Simulation summary

- Ir3CuB (R3c): a learned potential, on a structure that the potential relaxed and DFT didn't volume after relaxation with a machine-learning interatomic potential instead of DFT 12.64 Å³/atom, formation energy from a machine-learning potential on its own relaxed structure without DFT relaxation 0.270 eV per atom, MLP-predicted formation energy with respect to competing phases for a structure relaxed by the MLP only, without DFT 370 meV/atom